DFT results

When Be₂₆ZnSe₂₇ (F-43m) is calculated with r2SCAN, the calculated energy band gap is 3.12 eV.